With r2SCAN+rVV10, we obtain for the (013) surface of PtTe8 (Fmmm) a surface energy of 0.3 J/m².